{"formula": "Co", "sg": "P63/mmc", "case": "hydrogen atoms inserted at random interstitial positions, 6.2 defects per 100 lattice sites, initialized ferromagnetically, no phonons, orientationally averaged", "xc": "PBEsol + Kubo-Greenwood", "remark": "not checked against measurements; the extrapolation to zero broadening is over 20% unsure; may be somewhat high, as the method gives the perfect crystal a resistivity too; functionals differ widely on it", "residual electrical resistivity of the up-spin subband alone (initial moments taken as spin up) [micro-ohm cm]": 12, "spin-resolved residual resistivity for spin opposite to the starting magnetization [micro-ohm cm]": 11}